{"formula": "InAsS3", "sg": "No. 36", "xc": "r²SCAN+rVV10", "electron band mass [m0]": 0.42}
{"formula": "Ba2Pt3O8", "sg": "No. 12", "xc": "r2SCAN meta-GGA", "electron band mass [m0]": 3.60}